Calculated properties

crystal; symmetry; theory; volume [Å³ per atom]
Cu3Ga; P63/mmc; PW91; 12.7
Ni2AuAlSb2; R3m; DFT (PBEsol); 17.5
In₂Ga₂SSe₃; P3m1; PET-OMAD-S+D3(BJ) (machine-learned potential); 24.4
YSc₄N₅; C2/m; DFT (PBEsol); 11.8